formula	case	functional	remark	result
β-Si3N4(10-10) surface with 4.5 NH2 groups and 4.5 NH groups per nm²	etch step (*N)3SiF + H2O(g) → (*N)2SiF(OH) + *NH (H2O breaking the Si-N back bond), supercell cross-section 1.32 nm²	r2SCAN+rVV10	-	zero-point vibrational energy (ZPVE) correction to the pre-reaction adsorption energy 0.08 eV
Si0.5Ge0.5(100)-(2×1) with its dimer atoms each bearing one Cl	etch step (*Si)2(*SiCl)GeCl + Cl(g) → (*Si)(*SiCl)GeCl2 + *Si• (Cl• breaking the Ge-Si back bond, from the Ge side), starting geometry around one Ge atom: Ge-Cl bond of 2.16 Å, Ge-Si bonds of 2.40, 2.41 and 2.46 Å, in a cell of 1.22 nm²	r2SCAN+rVV10	one random arrangement of the alloy; without the halogen atom's spin-orbit coupling	ΔZPE_ads (before reaction) 0.01 eV
H-covered Si(100)-(2×1) at 1 ML (one H per dimer atom)	reaction Si-H* + Co(iPr-amd)2 → Si-Co(iPr-amd)* + HiPr-amd (ligand exchange on a hydrogen-ended surface; iPr-amd = N,N'-diisopropylacetamidinato), periodic surface cell, 1.18 nm²	r2SCAN+rVV10	a structure isn't fully relaxed	zero-point vibrational energy (ZPVE) correction to the adsorption energy of the reactant before it reacts 0.00 eV; ZPE correction to the reaction energy, separated reactants → separated products 0.12 eV